Simulation summary

Within HSE06 ΔSCF on r2SCAN+rVV10 geometries, a surface Y atom (bonded to 5 O, and to 2 O of the adsorbate; 1.1 Å below the adsorbate-free surface's top heavy atom) beside reacted hexafluoroacetylacetone (enol) (split into C5HF6O2 (on Y) and H (on O)) on clean Y2O3(111) (bixbyite, space group Ia-3) (adsorbate coverage of 0.52 per nm²) (remark: its lab check passed, but had no case like this; other products may be lower; less sure for a transition metal in a compound) is found to have a core-level Y 3d5/2 binding-energy shift (relative to the substrate's own line) of 0.33 eV.